Computed values

Task: estimate the rev-vdW-DF2//r2SCAN+rVV10 result for the reaction Mo(NMe2)4 → Mo(NMe2)3* + NMe2* (Mo(NMe2)4 = tetrakis(dimethylamido)molybdenum) at a full inhibitor layer of aniline (bound by aniline → C6H6N* + ½ H2; 2.7 per nm²), less one molecule per cell, on clean W(110) (1.48 nm² of surface per supercell) (remark: not checked against measurements; a higher saddle may lie on the way; its electronic state is in doubt).
Answer: ΔE‡ (from the adsorbed state) 1.49 eV

Task: estimate the r2SCAN+rVV10 result for the reaction C4H7O2* + H2 → nPrCOOH + H* at a full inhibitor layer of butanoic acid (bound by nPrCOOH → C4H7O2* + ½ H2; 6.3 per nm²) on clean Ru(0001) (1.57 nm² of surface per supercell) (remark: this method missed its lab check on layers' densities and losses).
Answer: ΔE‡ (from the adsorbed state) 0.97 eV, TS energy relative to separated reactants 0.47 eV, ΔE, separated reactants → adsorbed products 0.20 eV, ΔE_rxn (separated reactants → separated products) 1.70 eV, reaction energy including product desorption, relative to the separated reactants, with the surface annealed 1.50 eV and desorption energy of the gaseous by-product 1.51 eV

Task: estimate the rev-vdW-DF2//r2SCAN+rVV10 result for the reaction Al(iBu)3 → AlC8H18* + C4H8* + H* (in which further bonds part too; Al(iBu)3 = triisobutylaluminium) on bare Cu(111) (1.48 nm² cell) (remark: r2SCAN+rVV10 missed its lab check on barriers; a lower path may exist).
Answer: ΔE‡ (from the adsorbed state) 0.90 eV and TS energy relative to separated reactants -0.46 eV

Q: What does optB88-vdW//r2SCAN+rVV10 give for the reaction N-H* + Mn(EtCp)2 → N-Mn(EtCp)* + EtCpH (Mn(EtCp)2 = bis(ethylcyclopentadienyl)manganese) on non-crystalline Si3N4 with 4.3 surface NH2 and 4.3 surface NH per square nanometer (1.16 nm² of surface per supercell) (remark: r2SCAN+rVV10 missed its lab check on barriers; crowded by its periodic images; includes a change of spin, on which the methods differ by about 1 eV; its edge-sharing tetrahedra may be unusually reactive; one patch of a glass that a learned potential made; the slab has a lower form)?
A: The ΔE‡ (from the adsorbed state) is 1.70 eV.

Q: What does optB88-vdW//r2SCAN+rVV10 give for the reaction Ru(acac)2* + H2 → RuH(acac)* + Hacac on amorphous TiO2 with 4.1 OH per nm², carrying the product of O-H* + Ru(acac)3 → O-Ru(acac)2* + Hacac (1.46 nm² cell) (remark: not checked against measurements; one patch of a glass that a learned potential made; the precursor's own reaction is doubtful; the saddle covers only part of the step)?
A: The ΔE‡ (from the adsorbed state) is 1.50 eV and the TS energy relative to separated reactants is 1.37 eV.

Q: What does RPBE//r2SCAN+rVV10 give for the reaction O-H* + Hf(MeCp)2Me(OMe) → O-Hf(MeCp)2Me* + MeOH (Hf(MeCp)2Me(OMe) = methoxo(methyl)bis(methylcyclopentadienyl)hafnium) on TiN(111) with θ(O) = 1 at the next N sites and θ(H) = 1/3 on top of the O (1.62 nm² of surface per supercell) (remark: r2SCAN+rVV10 missed its lab check on barriers; the saddle may be that of another motion)?
A: The ΔE‡ (from the adsorbed state) is 2.30 eV and the TS energy relative to separated reactants is 2.60 eV.

Task: estimate the r2SCAN+rVV10 result for the reaction Mo(cht)(CO)2* + H2 → Mo(cht)(CO)(H2)* + CO on Cu2O(100) with 5.6 bridging OH per nm² (a model of copper's native oxide), carrying the product of Mo(cht)(CO)3 → Mo(cht)(CO)2* + CO (1.43 nm² of surface per supercell) (remark: not checked against measurements; an unconfirmed saddle; the adsorbed and transition states count from slightly different forms of the surface).
Answer: ΔE‡ (from the adsorbed state) 1.12 eV

Q: What does r2SCAN+rVV10 give for the reaction Hf(NEtMe)4 → Hf(NEtMe)3* + NEtMe* (Hf(NEtMe)4 = tetrakis(ethylmethylamido)hafnium) on amorphous HfO2 with 6.7 OH per nm² (1.19 nm² cell) (remark: this method missed its lab check on barriers; crowded by its periodic images; includes a rearrangement of the surface; one patch of a glass that a learned potential made)?
A: The ΔE‡ (from the adsorbed state) is 1.28 eV.

Q: What does rev-vdW-DF2//r2SCAN+rVV10 give for the reaction Si-H* + Ru(dmbd)(CO)3 → Si-Ru(CO)3(dmbd·H)* (Ru(dmbd)(CO)3 = tricarbonyl(2,3-dimethylbutadiene)ruthenium) on (2×1)-reconstructed Si(100) with each dimer capped by one NH2 and one H (NH2 groups all on the same side of the row) (1.18 nm² of surface per supercell) (remark: r2SCAN+rVV10 missed its lab check on barriers; the saddle may be that of another motion)?
A: The ΔE‡ (from the adsorbed state) is 1.61 eV and the TS energy relative to separated reactants is 1.06 eV.

Q: What does ωB97M-V//r2SCAN+rVV10 give for the reaction MoO2Br* + H2 → MoHOBr(OH)* on monoclinic ZrO2(-111) terminated by 4.5 bridging OH per nm² and carrying the product of the step O-H* + MoO2Br2 → O-MoO2Br* + HBr (1.33 nm² of surface per supercell) (remark: not checked against measurements)?
A: The ΔE‡ (from the adsorbed state) is 1.88 eV, the TS energy relative to separated reactants is 1.68 eV and the ΔE, separated reactants → adsorbed products is 0.14 eV.

Task: estimate the HSE06-D3(BJ)//r2SCAN+rVV10 result for the reaction O-H* + Si(nPr)(OMe)3 → O-Si(nPr)(OMe)2* + MeOH (Si(nPr)(OMe)3 = trimethoxy(propyl)silane) on native oxide of tungsten, modeled as amorphous WO3 with 4.1 OH per nm² (1.46 nm² of surface per supercell) (remark: r2SCAN+rVV10 missed its lab check on barriers; a higher saddle may lie on the way; an approximate top, which may be no true saddle; one patch of a glass that a learned potential made).
Answer: ΔE‡ (from the adsorbed state) 0.72 eV and TS energy relative to separated reactants -0.50 eV

Task: estimate the rev-vdW-DF2//r2SCAN+rVV10 result for the reaction SiMe3(NMe2) → SiMe3* + NMe2* (SiMe3(NMe2) = (dimethylamino)trimethylsilane) on bare β-Mo2N(001) (1.44 nm² cell) (remark: r2SCAN+rVV10 missed its lab check on barriers; its electronic state is in doubt; r2SCAN+rVV10's magnetism here may be an artefact; the path was followed in a higher electronic state; the slab has a lower form).
Answer: ΔE‡ (from the adsorbed state) 0.97 eV and TS energy relative to separated reactants -0.38 eV